Calculated properties

Compound & Symmetry & System & Functional & Remark & Result \\
\hline
monoclinic PbGe₈C & Cm, #8 & - & PBEsol & - & c 16.62 Å; theoretical density 5.983 g/cc; nearest-neighbor distance averaged over all atoms 2.356 Å; mean bond length at the Pb site for 4-fold coordination 2.650 Å \\
Ti2Cu3Al & P63/mmc & (10-10) surface, 8.5 Å film & HSE06 & doubtful: it includes the strain energy of another functional's geometry & surface energy per unit area 1.8 J/m2 \\
YbPd2Si & - & (010) film, about 10 Å thick, with Ag for the outermost Pd & PBEsol & - & calculated energy gap 0.0 eV \\
monoclinic Sb₆S₂Te₇ & C2/m, #12 & - & HSE06 & - & atomic volume 33 A^3/atom \\